the reaction RuOF4(g) + 1/2 chd(g) → Ru(s) + 1/3 C6H6(g) + CF2O(g) + 2 HF(g), chd: 1,3-cyclohexadiene by ωB97M(2) with measured sublimation enthalpies (remark: the same calculation in ωB97M-V missed its lab check) → reaction enthalpy at 298 K -4.15 eV
a-SiO₂ (normal density, bond-switching model), one Ne atom, at the transition state in the bottleneck of one simulation cell, within a ring of 7 Si and 7 O, centered 2.23 Å from the nearest atom of the unperturbed glass, shortest contact Ne···O 2.44 Å by r2SCAN+rVV10 (remark: the glass is a bond-switching model) → harmonic wavenumber of the guest with the glass held still (highest mode) 270 cm-1, harmonic wavenumber of the guest with the glass held still (2nd highest mode) 150 cm-1
O-site vacancy at the (010)-plane 180° domain wall in Pca2₁ orthorhombic HfO₂, tetragonal order reversed and polar layers in registry across the DW (local Pbca structure), defect charge 0, site (0.25, 0.75, 0.25) of the nonpolar reference cell, O site coordination 3, 1 defect/53 Å² of DW, DW propagation by O displacement across the cation plane by r2SCAN+rVV10 (remark: not checked against measurements) → barrier for the wall to step through the defect (easier direction) 0.728 eV, barrier for the wall to step through the defect (harder direction) 0.788 eV, highest overall climb for the wall to pass the defect (easier direction) 0.876 eV, highest overall climb for the wall to pass the defect (harder direction) 0.890 eV, barrier for the same area of wall without the defect 0.826 eV
WOCl₄(ads) on a-Al₂O₃, OH site density 7.2 /nm², molecular adsorption, coverage 0.90 nm⁻² by rev-vdW-DF2//r2SCAN+rVV10 (remark: not checked against measurements; one small patch, and a learned potential made the glass; the surface is metastable, as it has a lower form; a bond of the surface opens) → adsorption energy (negative if bound) -1.42 eV
NiAl in Pm-3m, under a constant hydrostatic pressure of 8 GPa, in tension along [100], other stresses relaxed, stress and strain counted from the hydrostatic state by r²SCAN (remark: past the first instability in r2SCAN) → strain enthalpy (at 70% tensile strain) 1172.5 meV/atom
Ir1 O2 in P4₂/mnm, no. 136, interstitial aluminum diffusion by r²SCAN → Bader charge of Al (in the lowest state) 2.55 e, magnetic moment of Al (in the lowest state) 0.0 μB, relaxation volume (in the lowest state) 13.3 Å³, shortest Al-O distance (in the lowest state) 1.78 Å
acetone adsorbed on hydroxylated monoclinic ZrO2(-111), with 4.5 bridging OH per nm², molecular adsorption, coverage 0.75 nm⁻² by HSE06-D3//r2SCAN+rVV10 (remark: not checked against measurements; a bond of the surface opens) → adsorption energy (negative if bound) -1.38 eV
Al1 Cu1 in C2/m, no. 12, single Al self-diffusion hop by the vacancy mechanism, diffusion step of 2.85 Å between crystallographically equivalent Al sites on 4i, each with Cu as closest atom at 2.43 Å, displacement 0.19, -0.5, 0.08 in lattice coordinates, cell setting with β = 125° by RPBE (remark: not checked against measurements) → energy barrier 0.45 eV
polar orthorhombic (Pca21) Hf0.5Zr0.5O2 with La on 3.12% of the cation sites and F on 1.56% of the anion sites, stress-free, one quasi-random Zr16Hf15LaO63F cell by r2SCAN+rVV10 (remark: not checked against measurements) → lattice constant a 5.267 Å, lattice constant b 5.063 Å, lattice constant c 5.088 Å
gaseous Co(C2H4)2⁻, triplet, anion of: bis(ethylene)cobalt by ωB97X-D3(BJ) → shortest Co-C distance (center to ligand) 1.968 Å, longest Co-C distance (center to ligand) 1.975 Å, C2H4-Co-C2H4 angle 151 degrees
interstitial F in amorphous In-Ga-Zn oxide (In:Ga:Zn = 1:3:2), at a site where it rests at charge -1 as a fluoride ion, with F bonded to Zn at 2.04 Å, In at 2.22 Å, In at 2.23 Å, Fermi level at the conduction band minimum, against ½F2 by HSE06 (relaxed in HSE06) (remark: a learned potential made the glass; not checked against measurements; one site in one model) → formation energy (charge -1) -3.48 eV
a-Ta₂O₅ (4.7 OH/nm²), reaction OH* + AcOH → OAc* + H2O (AcOH = acetic acid), supercell area of 1.27 nm² by optB88-vdW//r2SCAN+rVV10 (remark: r2SCAN+rVV10 missed its lab check on barriers; an approximate top, which may be no true saddle; one patch of a glass that a learned potential made; the slab has a lower form) → activation barrier (from the adsorbed state) 0.37 eV, transition-state energy (relative to the separated reactants) -1.22 eV
clean (110) surface of copper, reaction [C4H9S]* + Hf(NMe2)4 → NMe2* + [C4H9S]Hf(NMe2)3 (Hf(NMe2)4 = tetrakis(dimethylamido)hafnium) at a full inhibitor layer of butanethiol (bound by BuSH → C4H9S* + ½ H2; 5.6 per nm²), supercell area of 1.08 nm² by rev-vdW-DF2//r2SCAN+rVV10 (remark: not checked against measurements; a structure isn't fully relaxed; a surface atom is drawn up, over an unknown barrier; an inhibitor lifts off the surface, over an unknown barrier; includes a rearrangement of the surface; the top may be a constrained point on the way into the layer) → transition-state energy (relative to the separated reactants) 1.97 eV
Zn_Mo in free-standing monolayer 2H-MoS₂ by dielectric-dependent range-separated hybrid r2SCAN (remark: such values missed their lab check) → transition level above valence band (-1/-2) 2.63 eV, transition level below conduction band (-1/-2) 0.13 eV, transition level relative to the vacuum level (-1/-2) -4.03 eV
amorphous indium gallium zinc oxide with an atomic ratio of In:Ga:Zn = 1:1:4, Ga atom (bonded to 4 O; 3.95 Å from the defect) at an O vacancy holding two H (charge +2; as one H on metal and a hydroxyl; the missing O was bonded to 2 Ga and 1 Zn; nearest metals Ga at 1.8 Å, Zn at 1.9 Å, Ga at 2.0 Å, Ga at 3.2 Å and Ga at 3.4 Å) by LAK on r2SCAN geometries (remark: such values missed their lab check; a learned potential made the glass) → quadrupole coupling C_Q of ⁷¹Ga -25.8 MHz
the gas-phase dissociation Ir(O2CH)3 → Ir(O2CH)2 + O2CH by B2GP-PLYP-D3(BJ)//ωB97X-D3(BJ) (remark: not checked against measurements) → bond dissociation energy at 0 K 3.50 eV